[HISS] V_N–F pair near the Si₃N₄/GaN heterointerface on the polar faces, 6.0 Å into the GaN from interface 2, the N face, (000-1), of GaN against Si3N4 (remark: one site in one model; not checked against measurements): energy released on binding a free F atom, with the defect in charge state +2 both before and after = 6.49 eV, energy released on binding a free F atom, with the defect in charge state +1 both before and after = 3.84 eV, energy released on binding a free F atom, with the defect in charge state 0 both before and after = 4.66 eV, binding energy relative to an isolated F atom (positive if bound) with the Fermi level at the valence band maximum of GaN = 5.75 eV, binding energy relative to an isolated F atom with the Fermi level at midgap of GaN (positive = bound) = 5.16 eV, binding energy relative to an isolated F atom with the Fermi level at the conduction band minimum of GaN (positive = bound) = 4.29 eV
[HISS] V_O–F pair near the SiO₂/GaN heterointerface on the polar faces, 1.2 Å into the amorphous SiO2 from interface 1, the Ga face, (0001), of GaN against SiO2 (remark: one site in one model; includes a wider rearrangement of the stack; not checked against measurements): binding energy relative to an isolated F atom with the Fermi level at the conduction band minimum of GaN (positive = bound) = 6.34 eV
[HSE06] arsenic dangling bond with three Ga neighbours plus an added F atom, near the interface of a HfO₂ on GaAs(110) stack, 1.1 Å into the GaAs from interface 2, the lower (110) face of GaAs against HfO2 (remark: one site in one model; the site was built around H, so may be tight; a lower structure may be missing; the passivant doesn't stay bonded at the defect; the defect moves or rebonds away from this site; its depth differs with its charge; not checked against measurements): energy released on binding a free F atom, with the defect in charge state -1 both before and after = 4.68 eV, binding energy relative to an isolated F atom (positive if bound) with the Fermi level at the valence band maximum of GaAs = 4.56 eV, binding energy relative to an isolated F atom with the Fermi level at midgap of GaAs (positive = bound) = 4.98 eV, binding energy relative to an isolated F atom with the Fermi level at the conduction band minimum of GaAs (positive = bound) = 5.60 eV
[r2SCAN] F-decorated N dangling bond with two Si neighbours near the interface of Si₃N₄ on the polar surfaces of Al₀.₂₅Ga₀.₇₅N, 3.3 Å into the amorphous Si3N4 from interface 1, the metal face, (0001), of Al0.25Ga0.75N against Si3N4 (remark: one site in one model; the site was built around H, so may be tight; a lower structure may be missing; a nearby site is lower; a lower state of another sort isn't counted; not checked against measurements): energy released on binding a free F atom, with the defect in charge state 0 both before and after = 2.50 eV, binding energy relative to an isolated F atom (positive if bound) with the Fermi level at the valence band maximum of Al₀.₂₅Ga₀.₇₅N = 2.50 eV
[HISS] O vacancy with added F near the amorphous Al₂O₃/amorphous SiO₂ interface, 2.6 Å into the amorphous Al2O3 from interface 1 (remark: one site in one model; includes a wider rearrangement of the stack; not checked against measurements): energy released on binding a free F atom, with the defect in charge state -1 both before and after = 7.34 eV, dissociation energy for release of a free F atom, E_F = E_CBM of a-Al₂O₃ = 6.68 eV
[HSE06] an O vacancy with added F near the interface of amorphous La2O3 on amorphous SiO2, 1.8 Å into the amorphous La2O3 from interface 1 (remark: one site in one model; the defect moves or rebonds away from this site; a lower structure may be missing; includes a wider rearrangement of the stack; an unsure charge correction; not checked against measurements): binding energy of F relative to a free F atom (positive if bound), Fermi level at the VBM of amorphous La₂O₃ = 5.64 eV
[r2SCAN] O vacancy with added F near the amorphous Al₂O₃/amorphous In₃GaZn₂O₈ interface, 6.7 Å into the amorphous In3GaZn2O8 from interface 2 (remark: one site in one model; the defect moves or rebonds away from this site; a lower structure may be missing; includes a wider rearrangement of the stack; its depth differs with its charge; not checked against measurements): binding energy of F relative to a free F atom (positive if bound), Fermi level at the VBM of amorphous In₃GaZn₂O₈ = 3.06 eV, dissociation energy for release of a free F atom, E_F at midgap of a-In₃GaZn₂O₈ = 3.65 eV, dissociation energy for release of a free F atom, E_F = E_CBM of a-In₃GaZn₂O₈ = 4.24 eV
[r2SCAN] oxygen-vacancy–fluorine complex near the amorphous HfO₂/amorphous SiO₂ interface (model no. 2), 0.3 Å into the amorphous HfO2 from interface 1 (remark: one site in one model; a lower structure may be missing; not checked against measurements): binding energy of F relative to a free F atom (positive if bound), Fermi level at the VBM of amorphous HfO₂ = 3.52 eV, dissociation energy for release of a free F atom, E_F at midgap of a-HfO₂ = 5.74 eV
[HISS] near-interface V_O–F complex for SiO₂ on strain-relaxed Si₀.₅Ge₀.₅(001), 0.0 Å into the amorphous SiO2 from interface 1 (remark: one site in one model; not checked against measurements): binding energy relative to an isolated F atom (positive if bound) with the Fermi level at the valence band maximum of Si₀.₅Ge₀.₅ = 4.47 eV, binding energy relative to an isolated F atom with the Fermi level at midgap of Si₀.₅Ge₀.₅ (positive = bound) = 3.88 eV
[HISS] O vacancy with added F near the interface of amorphous Al₂O₃ on β-Ga₂O₃(2̄01), 1.0 Å into the amorphous Al2O3 from interface 2 (remark: one site in one model; not checked against measurements): energy released on binding a free F atom, with the defect in charge state +1 both before and after = 7.81 eV
[HISS] O vacancy with added F near the amorphous HfO₂/amorphous Al₂O₃ interface, 1.9 Å into the amorphous HfO2 from interface 1 (remark: one site in one model; a nearby site is lower; a lower state of another sort isn't counted; not checked against measurements): energy released on binding a free F atom, with the defect in charge state +1 both before and after = 7.24 eV